DFT results

[one-shot HSE06 on r²SCAN+rVV10 orbitals and geometries] freestanding Hf0.5Zr0.5O2 membrane with (111) faces and 3 cation layers, derived from the monoclinic P21/c polymorph, Hf and Zr alternating plane by plane, 4 surface O swapped for 2 F apiece on each side of a cell of area 49 Å² (remark: not checked against measurements; the k-mesh can miss a band edge): electron affinity E_vac − E_C (bulk E_C, avg. of both faces) = 5.22 eV
[ωB97M-V//ωB97X-D3(BJ)] the gas-phase dissociative ionization e⁻ + MoO(OH) → MoO + OH⁺ + 2 e⁻ (remark: not checked against measurements): 0 K thermochemical threshold energy = 17.93 eV
[harmonic transition-state theory on r²SCAN+rVV10//rev-vdW-DF2] CH3CCH* dissociation to CH3CC* + H* at the (0001) surface of ruthenium (remark: the same calculation in rev-vdW-DF2 missed its lab check on barriers): log10 k_fwd (s⁻¹) at 200 °C = 8.0, log10 k_fwd (s⁻¹) at 300 °C = 8.9, log10 k_fwd (s⁻¹) at 400 °C = 9.6, log10 of the reverse reaction rate per site in s⁻¹ at unit coverages and 300 °C = 6.3, log10 of the fraction of gas-phase collisions with the surface that lead to reaction at 300 °C = 0.0
[DFT-LDA] polar Pca2₁ HfO2 containing Nd on 12.5% of cation sites together with compensating O-site vacancies on 3.12% of O sites, stress-free, Hf28Nd4O62 SQS supercell, one configuration (remark: the polar phase is strongly distorted): average clamped static dielectric constant = 24.2, static dielectric constant for E ∥ a (long axis), clamped cell = 21.1, static dielectric constant along b at fixed strain = 25.7, ε_cc(0) at fixed strain, c being the polar axis = 25.7
[PBE0-D3(BJ)] gas-phase reaction AlMe2(OiPr) + HF → AlMeF(OiPr) + CH4 (remark: not checked against measurements; the reactants first form a complex; the barrier from the reactants' complex may be much higher): one-step barrier height in enthalpy at 298 K with respect to the free reactants = -24.7 kJ/mol, Eyring activation entropy of one step at 298 K and 1 bar, with separated reactants as reference = -148 J/(mol K)
[transition-state theory on rev-vdW-DF2//r²SCAN+rVV10] Si0.5Ge0.5(100)-(2×1), with one H on each dimer atom, reaction Si-H* + SiH3Me → Si-SiH2Me* + H2 (SiH3Me = methylsilane), 1.22 nm² cell, gas at 10 Pa (remark: this method missed its lab check on sticking probabilities; one random arrangement of the alloy; other bonds change too; with estimated vibrations): log10 of the net rate per site in s⁻¹ at 150 °C, ignoring competing reactions = -20.5, log10 of the net rate per site in s⁻¹ at 250 °C, ignoring competing reactions = -16.3, log10 of the net rate per site in s⁻¹ at 350 °C, ignoring competing reactions = -13.5, log10 of the net rate per site in s⁻¹ at 450 °C, ignoring competing reactions = -11.4
[r²SCAN+rVV10] amorphous Al2O3 with 7.2 OH per nm², reaction iPrOH → OiPr* + H* (by O-H scission; iPrOH = isopropanol), 1.11 nm² cell (remark: not checked against measurements; one patch of a glass that a learned potential made; the product is barely a minimum; the slab has a lower form): ΔE, separated reactants → adsorbed products = -0.66 eV
[r²SCAN] 3C-SiC:Te (F-43m, [Te] = 3.0×10²¹ cm⁻³, 6.25% of C sites), periodically repeated neutral dopants, lattice constants fixed at the undoped r2SCAN values, no SOC (remark: not checked against measurements; the mass is rough, as the band is strongly mixed): v_doped/v_undoped (band velocity at the Fermi surface, supercell folding corrected) = 1.01
[r²SCAN on HSE06 geometries] α-quartz SiO2 (space group P3_221), B substituting for Si next to Mg substituting for Si, charge 0, spin 1/2, about C1 symmetry, nucleus: Si with 4 O at 1.56 to 1.64 Å, 4.0 Å from the atom with the most spin: N↑ − N↓ in the atom's Voronoi cell = 0.000 electrons
[B2GP-PLYP-D3(BJ)//ωB97X-D3(BJ)] reaction Ga(NH2)2(g) → Ga(NH2)(g) + NH2(g) (remark: not checked against measurements): bond dissociation energy at 0 K = 1.64 eV
[RPBE-D3//r²SCAN+rVV10] hexafluoroacetylacetone (enol) adsorbed on amorphous Si3N4 with 4.3 NH2 and 4.3 NH per nm², molecular adsorption, coverage 0.86 nm⁻² (remark: not checked against measurements; one small patch, and a learned potential made the glass; the surface is metastable, as it has a lower form; at best metastable, as a reacted form is lower in r2SCAN+rVV10): energy of adsorption, negative when adsorption is favorable = -0.59 eV
[harmonic transition-state theory on optB88-vdW//rev-vdW-DF2] cleavage of surface-bound AlCl into adsorbed Al and Cl atoms on the Al-terminated (110) facet of Al3Ta (remark: the same calculation in rev-vdW-DF2 missed its lab check on barriers; the saddle is mainly another motion than the bond's breaking): log10 k_fwd (s⁻¹) at 200 °C = 11.0, log10 k_fwd (s⁻¹) at 300 °C = 11.3, log10 k_fwd (s⁻¹) at 400 °C = 11.5, log10 of the reverse reaction rate per site in s⁻¹ at unit coverages and 300 °C = 8.9, log10 of the fraction of gas-phase collisions with the surface that lead to reaction at 300 °C = 0.0
[LAK on r²SCAN geometries] amorphous InGaZnO4 (cooled at 3 K/ps), H atom (of a hydroxyl; nearest O at 0.969 and 2.21 Å; its O has Zn at 2.02 Å (which has 4 O), In at 2.15 Å (6 O), In at 2.46 Å (6 O)) at interstitial H (charge +1; as a hydroxyl; nearest metals Zn at 2.4 Å, In at 2.6 Å, In at 2.7 Å, In at 2.8 Å and In at 2.8 Å) (remark: such values missed their lab check, which had only other elements; a learned potential made the glass): ²H quadrupole coupling constant C_Q = 0.289 MHz, asymmetry parameter η of the electric field gradient tensor = 0.04
[r²SCAN + harmonic transition-state theory] host Zn-O bond close to the interface of an amorphous SiO2 film on amorphous InGaZnO4, 0.6 Å into the amorphous SiO2 from interface 1, total charge 0, reaction: Zn-O + H2 → Zn-H + H-O (remark: one path at one site in one model; only H's modes are counted; no tunnelling; not checked against measurements): k_f,H/k_f,D at 125 °C = 1.1, k_f,H/k_f,D at 400 °C = 1.5, ratio of reverse rate constants for H and D, k_r(H)/k_r(D), at 125 °C = 2.2, ratio of reverse rate constants for H and D, k_r(H)/k_r(D), at 400 °C = 1.8
[HSE06 (partly with r²SCAN force constants) + T-matrix and Boltzmann transport] cubic BAs (space group F-43m), O substituting for As, q = -1, spin moment 2 μB, O relaxed off-site, without phonon-carrier scattering (remark: the same calculation in r2SCAN missed its lab check on dopants that give free carriers; leaves out scattering by the defect's spin or reorientation; from a small supercell, whose images affect the defect strongly): threshold defect concentration (10% decrease in lattice thermal conductivity κ_lat, 300 K) = 3.3e+17 cm^-3, threshold defect concentration (50% decrease in lattice thermal conductivity κ_lat, 300 K) = 3.4e+18 cm^-3
[rev-vdW-DF2] single F atom adsorbed on the bare (001) surface of W2N in the tetragonal β-Mo2N structure (remark: the surface is metastable, as it has a lower form): minimum adatom–W distance in the ground-state adsorption geometry = 1.92 Å, vertical adatom height in the most favourable adsorption site, referenced to the clean surface's outermost atom = 1.76 Å, Bader charge at the preferred adsorption site = -0.67 e, unsigned Hirshfeld spin moment of the adatom in its ground-state adsorption site = 0.00 Bohr magnetons
[HSE] hydrogen interstitial (H_i) in a-In-Ga-Zn-O with In:Ga:Zn = 1:3:2, arithmetic mean of 5 sites, each with 1 Ga and 1 Zn adjacent to the hydroxyl group's O atom (remark: a learned potential made the glass; not checked against measurements): lowest single-hop barrier, charge +1, proton hopping to another O = 0.60 eV
[PBE0-D3(BJ)//ωB97X-D3(BJ)] gaseous Nb(NtBu)⁻, triplet, anion of: (tert-butylimido)niobium (remark: the singlet is spin-contaminated, so the true gap is probably about twice this): ΔE(triplet → singlet) excluding zero-point energy = 0.37 eV
[r²SCAN-D4//ωB97X-D3(BJ)] electron-induced dipolar dissociation of gaseous GeCl2(NH2) into Cl⁻ and GeCl(NH2)⁺ (remark: not checked against measurements): 0 K thermochemical threshold energy = 7.96 eV
[ωB97M-V/SMD//B3LYP-D4 with no outer waters] aqueous species CoCl4²⁻, tetrahedral, quartet: HOMO energy = -9.152 eV, LUMO energy level (E_LUMO, potentially a diffuse state) = 0.966 eV, continuum-model energy of solvation = -702.9 kJ/mol, electric dipole moment with respect to the center of mass = 0.01 D
[r²SCAN on HSE06 geometries] beta-Ga2O3, Al substituting for Ga next to interstitial O, charge +1, spin 1/2, on the Ga site with 6 O at a mean 2.00 Å, about C1 symmetry, nucleus: O with 3 Ga at 1.79 to 1.92 Å, 3.55 Å from the atom with the most spin: nuclear quadrupole coupling constant of ¹⁷O = 6.57 MHz, N↑ − N↓ in the atom's Voronoi cell = 0.018 electrons
[r²SCAN] monoclinic Ga2O3 (β phase, C2/m) with a substitutional Ti density of 9.5×10²⁰/cm³ (2.5% of the Ga lattice sites), charge-neutral periodic doping, site bonded to 6 oxygen atoms, cell fixed to the undoped r2SCAN lattice, no spin-orbit interaction (remark: not checked against measurements; one dopant per cell can't show mixed charge states; dopant states pin the Fermi level, so the carrier count is an estimate): free electrons per dopant = 0.14
[ωB97M-V//ωB97X-D3(BJ)] product complex of the gas-phase reaction MoO2Br2 + Si(OCH3)(OSiH3)3 → MoO2(OSi(OSiH3)3)Br + CH3Br, singlet; second reactant: a molecular model of a methoxy group; surface modeled: silica (remark: not checked against measurements): enthalpy minus the summed enthalpies of the isolated reactants, all at 298 K = -58.1 kJ/mol
[r²SCAN on r²SCAN+rVV10 geometries] adsorbate-free Cu(111), O atom (bonded to N, and to Cu of the surface; one of 2 alike) of intact adsorbed NO2, adsorption density 1.14 nm⁻²: net Bader charge of the oxygen atom in the ground state = -0.63 e, O Bader charge (core-hole state, incl. hole charge) = -0.48 e, adsorbate Bader electron gain in the core-hole state (overstates charge transfer) = 0.72
[ωB97M-V/C-PCM//B3LYP-D4] the aqueous reaction NH3 + GeH2(SiH3)2 → GeH2(NH2)(SiH3) + SiH4, undissociated molecules at 1 mol/L in pure water, no explicit solvent (remark: checked against only a few measurements): ΔG of reaction (25 °C) = 26.1 kJ/mol
[r²SCAN ΔSCF] baddeleyite-type HfO2, O vacancy next to the O vacancy, charge 0, on the O site with 4 Hf at 2.14 to 2.25 Å, atom: Hf with 5 O at 2.04 to 2.21 Å, 2.2 Å from the defect (remark: such values missed their lab check, which had only other elements; the frozen core may make Hf's shifts 10 to 20% too large): change in hafnium 4f binding energy from its perfect-crystal value = -1.01 eV, initial-state contribution to the Hf 4f core-level shift relative to the perfect crystal = -0.41 eV, final-state contribution to the Hf 4f core-level shift relative to the perfect crystal = -0.60 eV
[rev-vdW-DF2//r²SCAN+rVV10] Mo(110) with its terrace covered by 0.9 F per nm², etch step *MoO2 + *F → MoO2F(g) (the Mo is an adatom, and takes F from the terrace), 1.12 nm^2 surface supercell (remark: not checked against measurements; the open-shell product is less sure): reaction energy including product desorption = 5.17 eV, desorption energy of the volatile product = 4.82 eV, energy cost of releasing the gaseous product from its lowest adsorbed form found = 5.31 eV
[transition-state theory on rev-vdW-DF2//r²SCAN+rVV10] clean TiN(100), reaction Ru(dmbd)(CO)3 → Ru(dmbd)(CO)2* + CO* (Ru(dmbd)(CO)3 = tricarbonyl(2,3-dimethylbutadiene)ruthenium) at a full inhibitor layer of butanethiol (bound by BuSH → C4H9S* + ½ H2; 5.6 per nm²), less one molecule per cell,, cell footprint 1.78 nm², gas pressure set to 10 Pa (remark: not checked against measurements; a spectator ligand has slipped on or left its metal; from a constrained structure, not a true saddle; its electronic state is in doubt; other bonds change too; the inhibitors move aside, over an unknown barrier; the reference layer relaxed to a lower form; with estimated vibrations): log10 of the rate constant from the adsorbed state in s⁻¹ at 250 °C = -16.3
[a mean-field microkinetic model on r²SCAN+rVV10//rev-vdW-DF2 (worse than guessing on published processes)] thermal ALD of NiAl on Al/Ni-terminated NiAl(110) from Ni(CH2CHCH2)Cp, then Al(N(CH3)2)3, then H2, doses: 10 Pa for 2 s then 100 Pa for 10 s then 100 Pa for 10 s, with 5 s purges (remark: this model missed its lab check; the model has no sink for the precursor's carbon, so any that stays limits growth; self-limited growth, off the film's composition, with solid AlN favoured; the cycles swing, perhaps falsely, and their mean is taken): net Al loading per cycle at T = 200 °C = 0.17 atoms/nm², net Ni loading per cycle at T = 200 °C = 0.39 atoms/nm²
[ωB97M-V/SMD//B3LYP-D4] cleavage of the Si–O bond by aqueous NH2O⁻ in the Si(OH)3-OSiH3 cluster model of SiO2, 1 M etchant, 3 more waters treated explicitly, associative channel (remark: this method missed its lab check): electronic energy of the pre-reaction complex with respect to the separated reactants = -97.6 kJ/mol, relative electronic energy of TS1 (Si–O bond forming, separated reactants = 0) = -63.9 kJ/mol, electronic energy of the intermediate adduct with respect to the isolated reactants = -84.7 kJ/mol, ΔE_elec of the Si–O bond-breaking transition state TS2 vs. separated reactants = -45.1 kJ/mol, electronic energy of the product complex relative to the isolated reactants = -81.8 kJ/mol
[LC-ωPBE-D3(BJ)/SMD//B3LYP-D4] the aqueous cleavage of the Si-C bond of Si(CH2SiH3)(OH)2-CH2SiH3 (a cluster model of SiC or SiCO) by OH⁻, 3 further explicit waters, etchant at 1 mol/L, associative path (remark: this method missed its lab check): ΔG of the reactant complex vs. separated reactants (25 °C) = -6.2 kJ/mol, ΔG of TS1 for Si-O bond formation at 25 °C with respect to the separate reactants = 64.3 kJ/mol, Gibbs free energy of the intermediate (adduct) relative to the separated reactants at 25 °C = 46.3 kJ/mol, Gibbs free energy change ΔG on going from the separated reactants to the second TS (Si–C scission and hydrogen transfer) at 25 °C = 121.1 kJ/mol, G(product complex) − G(separated reactants) at 25 °C = -79.9 kJ/mol
[B2GP-PLYP-D3(BJ)//ωB97X-D3(BJ)] gas-phase EI fragmentation pathway CF3CH2CHF2 + e⁻ → CHF2CH2CF2 + F⁺ + 2e⁻, parent molecule: 1,1,1,3,3-pentafluoropropane (remark: this method's mean absolute error is over its lab check's limit): 0 K thermochemical threshold energy = 22.64 eV